Mo2AsP (P-6m2) by MACE-MPA-0 (machine-learned potential) => modulus of rigidity (Hill average) 127.9 GPa, polycrystalline Young's modulus (Hill) 320.3 GPa, C11 346.5 GPa, C12 101.9 GPa, C13 159.5 GPa, C33 439.9 GPa
CaSiO3 (monocalcium silicate) (Pm-3m), on the lattice of PbSiO3 by MACE-MPA-0 (machine-learned potential) => modulus of rigidity (Hill average) 84.31 GPa, polycrystalline Young's modulus (Hill) 198.3 GPa, C11 143.5 GPa, C12 81.24 GPa, C44 159.9 GPa, Poisson's ratio (Voigt–Reuss–Hill average) 0.176
InGa4AlSb6 (P3m1) by SevenNet-l3i5 (machine-learned potential) => modulus of rigidity (Hill average) 16.31 GPa, polycrystalline Young's modulus (Hill) 42.05 GPa, C11 56.18 GPa, C12 23.15 GPa, C13 19.05 GPa, C33 64.50 GPa
NbWTi2O8 (Imm2) by PET-MAD-S 1.6 (machine-learned potential) => modulus of rigidity (Hill average) 80.82 GPa, polycrystalline Young's modulus (Hill) 217.0 GPa
Ta2ZrCN2 (Cm) by SevenNet-l3i5 (machine-learned potential) => modulus of rigidity (Hill average) 96.22 GPa, polycrystalline Young's modulus (Hill) 255.4 GPa
CdBi2O6 (P42/mnm) by MACE-MPA-0 (machine-learned potential) => modulus of rigidity (Hill average) 44.60 GPa, polycrystalline Young's modulus (Hill) 117.4 GPa, C11 129.1 GPa, C12 85.32 GPa, C13 83.55 GPa, C33 219.2 GPa
VMnZn6 (P4/mmm) by MACE-MPA-0 (machine-learned potential) => modulus of rigidity (Hill average) 53.84 GPa, polycrystalline Young's modulus (Hill) 137.7 GPa, C11 146.7 GPa, C12 81.81 GPa, C13 84.09 GPa, C33 138.6 GPa
diamond (carbon) by non-SCC DFTB (tight binding) => modulus of rigidity (Hill average) 548.1 GPa, polycrystalline Young's modulus (Hill) 1194 GPa, relative total energy (R-3 phase taken as zero) -924.5 meV per atom, Poisson's ratio (Voigt–Reuss–Hill average) 0.089, empirically predicted hardness H_V 82.76 GPa [lab value: shear modulus = 535.7 GPa (diamond, isotropic polycrystal average), Young's modulus = 1141 GPa (diamond), Poisson's ratio = 0.068 (diamond, from Voigt-averaged single-crystal constants), Knoop hardness = 103 GPa (diamond)]
HgBe2S2Se (Imm2) by SevenNet-0+D3(BJ) (machine-learned potential) => modulus of rigidity (Hill average) 29.87 GPa, polycrystalline Young's modulus (Hill) 77.35 GPa, Poisson's ratio (Voigt–Reuss–Hill average) 0.295, speed of sound (longitudinal, polycrystalline) 4.279 km/s, transverse acoustic velocity v_T in polycrystalline form 2.308 km/s, θ_D from elastic constants 293.5 K
Co2AgCu2 (R-3m) by PET-OMat-S (machine-learned potential) => modulus of rigidity (Hill average) 50.23 GPa, polycrystalline Young's modulus (Hill) 134.8 GPa, C11 245.0 GPa, C12 114.9 GPa, C13 84.81 GPa, C33 227.5 GPa
VNiSi (F-43m) by PET-OMat-S (machine-learned potential) => modulus of rigidity (Hill average) 72.45 GPa, polycrystalline Young's modulus (Hill) 188.5 GPa, C11 237.8 GPa, C12 118.1 GPa, C44 82.33 GPa
CuGaBr4 (P2/m) by PET-OMAD-S+D3(BJ) (machine-learned potential) => modulus of rigidity (Hill average) 11.37 GPa, polycrystalline Young's modulus (Hill) 30.10 GPa, Poisson's ratio (Voigt–Reuss–Hill average) 0.324